Computed values

When interstitial Au (Au(i)) in wurtzite GaN (P63mc) (charge +2, spin 1/2, about Cs symmetry, nucleus: Ga with 4 N at 1.95 to 1.98 Å, 2.75 Å from the atom with the most spin) is calculated with PBEsol on HSE06 geometries (remark: the sign means little, as η is near 1), the e²qQ/h for ⁶⁹Ga is 8.70 MHz.
When the aqueous Si(OH)F2-OSiH3 + H3PO4 reaction (Si–O cleavage, SiO2 cluster model) (associative pathway, 3 additional explicit waters, etchant concentration 1 mol/L) is calculated with r2SCAN-D4/SMD//B3LYP-D4 (remark: this method missed its lab check), the G(first intermediate, adduct) − G(separated reactants) at 25 °C is 14.6 kJ mol⁻¹ and the Gibbs free energy of the product complex relative to the separated reactants at 25 °C is 17.8 kJ mol⁻¹.
When the reaction of HOCl with SiH(SiH3)2(OSiH3) in water to give HCl and Si(OH)(SiH3)2(OSiH3) (un-ionized molecules at 1 M in pure water, without explicit solvation) is calculated with LC-ωPBE-D3(BJ)/SMD//B3LYP-D4 (remark: checked against only a few measurements), the reaction free energy at 25 °C is -350.2 kJ mol⁻¹.
When Ru-doped Σ13 (320)[001] symmetric tilt grain boundary in fcc Cu (0.69 nm² per solute atom) is calculated with PBEsol (remark: only its sign in r2SCAN was checked against measurements), the Δ(2γ_int) per solute atom in the Rice-Wang model, solute in the as-cleaved position (negative = embrittling) is 1.10 eV.
We ran rev-vdW-DF2//r2SCAN+rVV10 on the reaction O-Fe(iPr-amd)* + HCOOH → O-Fe(O2CH)* + HiPr-amd (co-reactant's ligand exchange; following O-H* + Fe(iPr-amd)2 → O-Fe(iPr-amd)* + HiPr-amd; the grafted Fe is bonded to one O and one OH of the surface; iPr-amd = N,N'-diisopropylacetamidinato) on α-cristobalite SiO2(101) with single silanols (one OH per surface Si) at 4.9 per nm² (in-plane supercell area 1.63 nm²) (remark: not checked against measurements) and found that its binding energy before reaction (negative if bound) is -0.68 eV, its reaction energy from separated reactants to separated products is 0.14 eV, its energy of the separated products relative to the separated reactants, at the best site found is -0.06 eV, its E_rxn with the gaseous product still adsorbed, relative to the separated reactants is -1.06 eV and its energy of desorption of the gaseous product is 1.20 eV.
We ran HSE06 on a Mo dopant on a Zn site (Mo(Zn)) in wurtzite ZnO (overall spin moment 0 μB when the defect charge is +4, 1 μB when it is +3) (remark: an unsure charge correction; such barriers missed their lab check, and real ones can be far lower) and found that its nonradiative electron capture barrier in the Marcus approximation, charge state +4 before capture is 0.24 eV, its classical thermal barrier for hole capture from the 1D configuration-coordinate model, starting charge state +3 is 0.10 eV and its hole capture barrier from Marcus theory (initial charge state +3) is 0.10 eV.
When K on Ti's site in rutile (TiO2) is calculated with DD-RSH-CAM, the charge-state transition level (-1/+1) under the CBM is 3.19 eV.
When the reaction O-AlMe(OiPr)* + H2O → O-Al(OH)(OiPr)* + CH4 (co-reactant's ligand exchange; following O-H* + AlMe2(OiPr) → O-AlMe(OiPr)* + CH4; the grafted Al is bonded to two O of the surface) on hydroxylated m-ZrO2(-111) with 4.5 bridging OH per nm² (A_cell = 1.33 nm²) is calculated with transition-state theory on rev-vdW-DF2//r2SCAN+rVV10 (remark: r2SCAN+rVV10 missed its lab check on barriers; a higher saddle may lie on the way; the barrier may be largely the molecule's release from another site), the log10(r/s⁻¹) per free site from the gas at 1 Torr and 300 °C is 0.0, the log10(r/s⁻¹) per free site from the gas at 1 Torr and 400 °C is 0.2, the common logarithm of the rate coefficient in s⁻¹ for reaction from the adsorbed state at T = 100 °C is -3.7, the common logarithm of the rate coefficient in s⁻¹ for reaction from the adsorbed state at T = 200 °C is -0.3, the common logarithm of the rate coefficient in s⁻¹ for reaction from the adsorbed state at T = 300 °C is 2.0 and the common logarithm of the rate coefficient in s⁻¹ for reaction from the adsorbed state at T = 400 °C is 3.5.
When an adlayer of RhCp on Rh(100) (slab cell with a surface area of 1.16 nm²) is calculated with rev-vdW-DF2 (remark: not checked against measurements; at best metastable in rev-vdW-DF2; lies above a mixture of thinner and denser layers in rev-vdW-DF2), the mean energy of formation per adsorbate from Rh(s), CH4(g) and H2(g) at 4.3 per nm² is 5.11 eV.
When the reaction La-O + NH3 → La-NH2 + H-O of one molecule with one La-O bond in amorphous phase of La2Si2O7 (representative La–O bond of 2.68 Å, attacked La 7-coordinated by O, leaving O bonded to 1 Si and 3 La at 88°, 102° and 105° to the bond, transition state) is calculated with r2SCAN+rVV10 (remark: a learned potential made the glass; other bonds change too; a higher saddle may lie on the way), the Bader effective charge of the La being attacked is 2.20 e, the QTAIM charge of the leaving O atom is -1.50 e, the net Bader charge on the reacting molecule's N is -1.39 e and the partial charge (Bader) on the transferred H is 0.61 e.
We ran r²SCAN on In-site-doped InP (F-43m) with 3.1×10²⁰ Ga atoms per cm³ (1.56% of that sublattice) (r2SCAN+rVV10-optimized lattice of the undoped material, ordered uncharged dopants) (remark: not checked against measurements) and found that its mean stress-free linear lattice strain is -0.116 %, its fractional lattice constant change divided by dopant number density is -3.78 Å3 and its theoretical change in E_g due only to the lattice strain from the dopants is 0.020 eV.
We ran r²SCAN on an O atom (neighbours Ga at 1.83 Å (which has 4 O), Ga at 1.94 Å (5 O), Ga at 2.09 Å (5 O); 1.63 Å from the defect) at an O vacancy (charge +2; the missing O was bonded to 3 Ga; nearest metals Ga at 1.9 Å, Ga at 1.9 Å, Ga at 2.0 Å, Ga at 3.1 Å and Ga at 3.2 Å) in Ga2O3 (amorphous) (remark: not checked against measurements; a learned potential made the glass; without the cell's charged background, about 0.2 eV higher per unit of positive charge; with the core hole its sign may differ) and found that its O 1s binding energy shift in the initial-state approximation, relative to the O mean in the pristine film is 0.65 eV and its O 1s BE shift (initial state only, same atom, defective minus pristine) is 0.76 eV.
When gaseous Ge(OH)4 (name: tetrahydroxygermane) is calculated with binary-encounter-Bethe (BEB) theory on G0W0 levels//ωB97X-D3(BJ) (remark: not checked against measurements), the E(σ_max) for electron-impact ionization is 91 eV.
When Y-site Mn in cubic Y2O3 (#206) (6-fold O-coordinated Y site, mean distance 2.28 Å, total magnetic moment 4 μB for q = +2 and 3 μB for q = +1) is calculated with DD-r2SCAN (remark: the same atoms are lower as another defect), the generalised configuration coordinate offset ΔQ between the +2 and +1 charge states is 2.88 amu^½ Å and the largest shift in atomic position between the relaxed +2 and +1 charge states is 0.20 Å.
We ran r2SCAN+rVV10//rev-vdW-DF2 on CO adsorbed on Si-terminated Mo3Si(110) precovered with 17.0 O per nm² (1.35 nm² cell) (remark: the same calculation in rev-vdW-DF2 missed its lab check on clean surfaces; the surface itself rearranges; the layer rearranges into a lower form than its reference; the search may have missed a lower arrangement of the layer; may include a further rebuilding of the surface) and found that its adsorption energy, with more negative values meaning stronger binding is -0.86 eV and its ΔE_ads relative to the clean surface (positive = weaker adsorption) is 0.86 eV.
We ran ωB97X-D3(BJ) on the product complex for the gas-phase protonolysis reaction SiF(OCH3)3 + CH3OH → Si(OCH3)4 + HF (total electron spin 0) and found that its distance between the Si and F atoms whose bond is broken in the reaction is 3.71 Å, its MBO(Si–F) for the bond broken during the reaction is 0.00, its distance between the H and O atoms whose bond is broken in the reaction is 1.62 Å, its MBO(H–O) for the bond broken during the reaction is 0.10, its Si–O separation for the bond created by the reaction is 1.65 Å and its Mayer bond order of the new Si–O bond made by the reaction is 1.07.